Computed values

| Compound | Symmetry | Case | Functional | Ionization energy [eV] |
|---|---|---|---|---|
| orthorhombic SrCeO$_{3}$ | - | (121) slab | DFT-PBEsol | 5.32 |
| La$_{4}$Ti$_{3}$O$_{12}$ | R$\bar{3}$, no. 148 | (0001) slab | r2SCAN+rVV10 | 5.52 |
| ordered Cd$_{0.25}$Zn$_{0.75}$Te | I$\bar{4}$2m, no. 121 | (102) slab | DFT (r2SCAN) | 5.44 |
| CuMnGaS$_{3}$ | Cm, no. 8 | (010) slab | DFT (r2SCAN) | 5.47 |
| α-Al$_{2}$O$_{3}$ | R$\bar{3}$c, no. 167 | (0001) slab | r2SCAN+rVV10 | 6.64 |
| M'-GdTaO$_{4}$ | - | (010) slab | DFT (r2SCAN) | 7.64 |
| YBO$_{3}$ | Cmcm, no. 63 | (110) slab | DFT (r2SCAN) | 6.37 |
| stannite-type Cu$_{2}$CdSnTe$_{4}$ | - | (001) slab | r2SCAN+rVV10 | 4.84 |
| SrAlTaO$_{5}$ | C2/c, no. 15 | (100) slab | DFT (r2SCAN) | 5.86 |
| ZnBeS2 | R3m | (11-20) surface | r2SCAN+rVV10 | 6.35 |
| LiVF$_{3}$ | R3c, no. 161 | (11$\bar{2}$0) slab | r2SCAN+U | 4.14 |
| LiCdGaS$_{3}$ | Cm, no. 8 | (010) slab | DFT (r2SCAN) | 6.51 |